1. LaFeO<sub>3</sub> (100) (Pnma)/BaTiO<sub>3</sub> (11-20) (R3m) interface: r²SCAN+rVV10 interface separation energy 2.74 J m⁻², shortest distance across the interface 2.00 angstrom, interfacial dipole shift 0.26 eV
2. R3m NiS(02-21) on Pm-3m Ca3PN(110): r²SCAN+rVV10 (remark: this method failed a lab check: work of separation) interface separation energy 1.37 J m⁻²
3. Pd<sub>3</sub>Sn (111) (Pm-3m)/TaO<sub>2</sub> (100) (P4<sub>2</sub>/mnm) interface: r²SCAN+rVV10 interface separation energy 1.28 J m⁻², shortest distance across the interface 2.37 angstrom, V<sub>CPD</sub> 0.36 eV
4. GaP (110) (F-43m)/HfO<sub>2</sub> (010) (Pbca) interface: r²SCAN+rVV10 interface separation energy 1.52 J m⁻², shortest distance across the interface 1.92 angstrom, interfacial dipole shift 0.50 eV
5. C2/m Ta2Te3(20-1) on P-3m1 Ta2C(10-10): r²SCAN+rVV10 interface separation energy 1.75 J m⁻², shortest distance across the interface 2.71 angstrom, V<sub>CPD</sub> 0.98 eV
6. CdS (111)A (F-43m)/CaAgP (10-10) (P-62m) interface: r²SCAN+rVV10 interface separation energy 1.33 J m⁻², shortest distance across the interface 2.70 angstrom, interfacial dipole shift 1.31 eV
7. CaO (100) (Fm-3m)/Ba<sub>3</sub>SiO<sub>5</sub> (110) (I4/mcm) interface: r²SCAN+rVV10 interface separation energy 0.78 J m⁻², shortest distance across the interface 2.31 angstrom, interfacial dipole shift 0.48 eV
8. IrO<sub>2</sub> (100) (P4<sub>2</sub>/mnm)/NbIr (100) (P4/mmm) interface: r²SCAN+rVV10 interface separation energy 5.17 J m⁻², shortest distance across the interface 1.93 angstrom, V<sub>CPD</sub> 2.48 eV
9. Fm-3m ZrO2(111) on Imma Zn2SnO4(101) [spinel (111)]: r²SCAN+rVV10 interface separation energy 0.88 J m⁻², shortest distance across the interface 1.86 angstrom, interfacial dipole shift -0.71 eV
10. Te (10-10) (P3<sub>1</sub>21)/InGaZnO<sub>4</sub> (11-20) (R3m) interface: r²SCAN+rVV10 interface separation energy 0.45 J m⁻², shortest distance across the interface 2.30 angstrom, interfacial dipole shift -0.41 eV
11. Be (0001)–MgO (110) interface: r²SCAN+rVV10 (remark: this method failed a lab check: a work of adhesion's change between two substrates) work of interfacial separation per unit area 1.89 J m⁻², adhesion energy W<sub>ad</sub> (capped at twice the metal's surface energy) 1.89 J m⁻², contact angle 93 deg
12. Cr(110) on NbC(001) (rock salt structure): r²SCAN+rVV10 work of interfacial separation per unit area 3.22 J m⁻², adhesion energy W<sub>ad</sub> (capped at twice the metal's surface energy) 3.22 J m⁻², contact angle 88 deg, interfacial distance 1.57 angstrom